| formula | symmetry | theory | remark | result |
|---|---|---|---|---|
| Sn(100) on top of SrSn2As2(0001) | - | r²SCAN+rVV10 | - | interfacial work of separation 0.556 J m-2; shortest interatomic distance across the interface 3.14 Å; contact potential difference (CPD) 0.351 eV |
| Fm-3m TbN(100) on P-1 HfZrO4(101) [baddeleyite (-101)] | - | r²SCAN+rVV10 | - | interfacial work of separation 1.82 J m-2; shortest interatomic distance across the interface 2.15 Å; interface dipole Δ -1.32 eV |
| Nb2AlC(0001) on top of Sb2Se3(101) | - | r²SCAN+rVV10 | this method failed a lab check: work of separation | interfacial work of separation 3.07 J m-2 |
| MgS(100) on top of Ca3GeO(121) | - | r²SCAN+rVV10 | - | interfacial work of separation 0.620 J m-2; shortest interatomic distance across the interface 2.65 Å; interface dipole Δ 0.486 eV |
| Fm-3m YP(100) on Pnma IrGe(001) | - | r²SCAN+rVV10 | - | interfacial work of separation 1.58 J m-2; shortest interatomic distance across the interface 2.35 Å; contact potential difference (CPD) -0.692 eV |
| Ta(110) on top of Si3Ge(112) [diamond structure (110)] | - | r²SCAN+rVV10 | this method failed a lab check: work of separation | interfacial work of separation 3.82 J m-2 |
| MgO(100) on top of KDyS2(10-14) | - | r²SCAN+rVV10 | - | interfacial work of separation 0.358 J m-2; shortest interatomic distance across the interface 2.84 Å; interface dipole Δ 0.311 eV |
| ZrTe2(0001) on TiO2(101) (P42/mnm) | - | r²SCAN+rVV10 with HSE06 band edges | this method failed a lab check: a barrier's change between two metals on one substrate | electron Schottky barrier 1.24 eV; hole Schottky barrier 2.14 eV |
| VB2(10-11) on top of CaMg2Sb2(0001) | - | r²SCAN+rVV10 | - | shortest interatomic distance across the interface 2.36 Å; interface dipole Δ 1.33 eV |
| 1L-Sb2Te3/1L-SnS | - | r²SCAN+rVV10 with HSE06 band edges | - | conduction-band offset (top layer minus the bottom layer) -1.40 eV |
| In0.5625Ga0.4375As/In0.75Ga0.25As0.5P0.5 on a (001) In0.875Al0.125As substrate | - | HSE06+SOC | - | conduction-band offset (second layer minus the first layer) 0.179 eV; valence-band offset (first layer minus the second layer) 0.174 eV; calculated band gap E_g of the first layer 0.329 eV; calculated band gap E_g of the second layer 0.682 eV |
| AsBrCd2 | I-42d, no. 122 | r²SCAN+rVV10 | - | ΔH_f -0.4 eV atom⁻¹ |